First-principles data

Within r2SCAN+rVV10, NaSbO<sub>3</sub>·H<sub>2</sub>O (C2/m) is found to have a bulk modulus B<sub>0</sub> of 68 GPa.
Within r2SCAN+U, the (001) surface of Cs2CrO4 (C2/m) (no spin) is found to have a specific surface energy of 0.1 J/m2.
the calcium yttrium telluride CaY<sub>2</sub>Te<sub>4</sub> (R-3m) was studied in HSE06 hybrid DFT, where its calculated minimum direct band gap equals 2.47 eV and its calculated E<sub>g</sub> (with SOC) equals 1.46 eV.
Within HSE06 (on a learned potential's structures, which DFT didn't relax again where its forces were small, with any size correction from that potential's own relaxations, and in HSE06's lattice), the strontium aluminum niobium oxide Sr<sub>2</sub>AlNbO<sub>6</sub> (Fm-3m) (ion: H, by: interstitial, directions: 3) is found to have an E<sub>m</sub> (H_i, 3D, HSE06) of 0.61 eV.